Calculated properties

We ran r²SCAN on BNTe3 [No. 150] and found that its volume is 26.0 Å³ per atom.